First-principles data

Calculations on Fe2MnNi5Pt4 in P4mm, tetragonal (-1.5% uniaxial strain along [001]) with PET-OMat-S (machine-learned potential) yield a total energy per atom referenced to zero strain of 1.327 meV per atom and an axial stress under uniaxial loading (tensile positive) of -2.135 GPa.
With r²SCAN, we obtain for chalcopyrite CuInSe2 in I-42d (+2.25% shear strain between [100] and [001]) a total energy per atom referenced to zero strain of 1.285 meV per atom and a tangential stress of 0.746 GPa.
Calculations on ordered Ta0.5Nb0.5W in P2/m, monoclinic (-2% uniaxial strain along [100]) with PET-MAD-S 1.6 (machine-learned potential) yield a total energy per atom referenced to zero strain of 4.668 meV per atom and an axial stress under uniaxial loading (tensile positive) of -4.571 GPa.
Calculations on BrCl2CsSn perovskite in P4/mmm, tetragonal (+3% biaxial strain in the (001) plane, other dimensions held) with PET-OMAD-S (machine-learned potential) yield a total energy per atom referenced to zero strain of 11.54 meV per atom and a half-trace of the in-plane stress tensor (compression negative) of 1.615 GPa.
With GGA-PBE, we obtain for AsGaInP in I2_12_12_1, orthorhombic (-0.5% uniaxial strain along [010]) a total energy per atom referenced to zero strain of 0.114 meV per atom and an axial stress under uniaxial loading (tensile positive) of -0.299 GPa.
Calculations on WMoSe2Te2 in P-6m2 (-2.25% biaxial strain in the (0001) plane) with optB88-vdW yield a total energy per atom referenced to zero strain of 13.94 meV per atom and a half-trace of the in-plane stress tensor (compression negative) of -4.210 GPa.
With GGA-PBE, we obtain for hafnium silicate in F-43m, cubic (-1% biaxial strain in the (111) plane) a total energy per atom referenced to zero strain of 1.946 meV per atom and a half-trace of the in-plane stress tensor (compression negative) of -1.266 GPa.
Calculations on monoclinic indium monoselenide in C2/m, monoclinic (+2.25% uniaxial strain along [010], other dimensions held) with PET-OMAD-S+D3(BJ) (machine-learned potential) yield a total energy per atom referenced to zero strain of 3.134 meV per atom and an axial stress under uniaxial loading (tensile positive) of 1.801 GPa.
Calculations on bcc Fe in Im-3m (+2.25% uniaxial strain along [110], other dimensions held) with MEAM (force field) yield a total energy per atom referenced to zero strain of 5.496 meV per atom and an axial stress under uniaxial loading (tensile positive) of 6.487 GPa.
With PET-OMat-S (machine-learned potential), we obtain for NbO4V in Cmmm, orthorhombic (+0.8% biaxial strain in the (001) plane) a total energy per atom referenced to zero strain of 1.300 meV per atom and a half-trace of the in-plane stress tensor (compression negative) of 2.231 GPa.
Calculations on a sheet of VReS4 (+4.5% uniaxial strain along a shortest lattice vector, other dimensions held) with GGA-PBE yield a total energy per atom referenced to zero strain of 20.05 meV per atom and a 2D uniaxial stress σ (positive in tension) of 4.951 N/m.
Calculations on MoS3SeW in P3m1, trigonal (+2% biaxial strain in the (0001) plane, other dimensions held) with MACE-MPA-0+D3(BJ) (machine-learned potential) yield a total energy per atom referenced to zero strain of 13.13 meV per atom and a half-trace of the in-plane stress tensor (compression negative) of 5.406 GPa.